Simulation summary

We ran r²SCAN+rVV10 on a Hf atom (bonded to 4 N and C, and to 2 O of the surface) of intact adsorbed Hf(NEtMe)4 on hydroxylated monoclinic HfO2(-111) surface (2.3 terminal OH/nm², 2.3 bridging OH/nm²) (coverage 0.76 per nm²) and found that its shortest bond length Hf-N is 2.11 Å, its longest bond length Hf-N is 2.37 Å, its bond length Hf-C is 2.65 Å, its shortest bond length Hf-O (to the surface) is 2.15 Å, its longest bond length Hf-O (to the surface) is 2.28 Å and its height above the adsorbate-free surface's top heavy atom is 1.1 Å.
When a Hf atom (in C7H13HfN2; bonded to 2 N and 5 C, and to O of the surface) of the adsorbed product of the step O-Hf(C5H5)(NMe2)2* + NH3 → O-Hf(C5H5)(NH2)(NMe2)* + HNMe2 (earlier: HfCp(NMe2)3 binds at O-H and loses NMe2 as HNMe2) on α-cristobalite SiO2 (101) with silanol number αOH = 4.9 nm⁻² (single silanols) (coverage 0.61 per nm²) is calculated with r²SCAN+rVV10 (remark: the product may have lower forms), the shortest bond length Hf-N is 2.03 Å, the longest bond length Hf-N is 2.06 Å, the shortest bond length Hf-C is 2.47 Å, the longest bond length Hf-C is 2.55 Å, the bond length Hf-O (to the surface) is 1.95 Å and the height above the adsorbate-free surface's top heavy atom is 1.5 Å.